Calculated properties

With r2SCAN, we obtain for the point defect Rh_Al in Ta2AlC (P63/mmc) (remark: not checked against measurements) a Rh impurity formation energy, referenced to bulk Rh and bulk Al of 0.35 eV.